Computed values

Q: What does hybrid DFT (HSE06) give for the complex formed by a calcium dopant on a hafnium site and a hydrogen interstitial in m-hafnium(IV) oxide (N↑ − N↓ equivalent to 0 μB at q = +1 and 1 μB at q = 0, higher-lying local minimum at q = 0) (remark: one charge is never the lowest (negative U); one vibration describes it poorly; such values missed their lab check)?
A: The effective phonon energy at charge +1, +1/0 configuration coordinate is 89 meV, the electron–phonon coupling strength (Huang–Rhys factor) in charge state 0, from the geometry of charge state +1 is 120 and the effective phonon energy at charge 0, +1/0 configuration coordinate is 35 meV.

Task: estimate the DFT-PBEsol result for the band of the O-H stretch of OH bonded to Si (one mode per cell) at the reacting site after the step O-H* + RuCpEt(CO)2 → O-Ru(C5H5)(CO)2* + C2H6 on low-cristobalite SiO2(101) (single-silanol coverage: 4.9 nm⁻²) (supercell cross-section 1.6 nm²) (remark: not checked against measurements; the product may have lower forms).
Answer: IR intensity per cell with the field normal to the surface 4.3 km/mol